- YNb2C3 in P-3m1: r2SCAN meta-GGA E_f -0.6 eV per atom
- OsBeSi in P3112: r2SCAN meta-GGA E_f -0.5 eV per atom